Simulation summary

Within binary-encounter-Bethe (BEB) theory on G0W0 levels//ωB97X-D3(BJ), gaseous GeH(NMe2)2 (name: bis(dimethylamido)hydridogermanium) (remark: not checked against measurements) is found to have a σ_ion (total, electron impact, 50 eV) of 20.9 Å², a σ_ion (total, electron impact, 70 eV) of 21.8 Å², a σ_ion (total, electron impact, 100 eV) of 20.9 Å², a σ_ion (total, electron impact, 200 eV) of 16.3 Å², a σ_ion (total, electron impact, 500 eV) of 9.40 Å² and a σ_ion (total, electron impact, 1000 eV) of 5.66 Å². Within binary-encounter-Bethe (BEB) theory on G0W0 levels//ωB97X-D3(BJ), gaseous Ir(acac)2 (name: bis(acetylacetonato)iridium) (remark: not checked against measurements) is found to have a σ_ion (total, electron impact, 50 eV) of 38.3 Å², a σ_ion (total, electron impact, 70 eV) of 40.7 Å², a σ_ion (total, electron impact, 100 eV) of 39.9 Å², a σ_ion (total, electron impact, 200 eV) of 32.2 Å², a σ_ion (total, electron impact, 500 eV) of 19.2 Å² and a σ_ion (total, electron impact, 1000 eV) of 11.7 Å². Within binary-encounter-Bethe (BEB) theory on G0W0 levels//ωB97X-D3(BJ), gaseous AlMe(OAc) (name: (acetato)(methyl)aluminium) (remark: not checked against measurements) is found to have a σ_ion (total, electron impact, 50 eV) of 13.1 Å², a σ_ion (total, electron impact, 70 eV) of 13.9 Å², a σ_ion (total, electron impact, 100 eV) of 13.6 Å², a σ_ion (total, electron impact, 200 eV) of 10.9 Å², a σ_ion (total, electron impact, 500 eV) of 6.46 Å² and a σ_ion (total, electron impact, 1000 eV) of 3.94 Å². gaseous WCpH (name: (cyclopentadienyl)hydridotungsten) was studied in binary-encounter-Bethe (BEB) theory on G0W0 levels//ωB97X-D3(BJ) (remark: not checked against measurements), where its σ_ion (total, electron impact, 50 eV) equals 19.5 Å², its σ_ion (total, electron impact, 70 eV) equals 19.9 Å², its σ_ion (total, electron impact, 100 eV) equals 18.9 Å², its σ_ion (total, electron impact, 200 eV) equals 14.6 Å², its σ_ion (total, electron impact, 500 eV) equals 8.41 Å² and its σ_ion (total, electron impact, 1000 eV) equals 5.06 Å².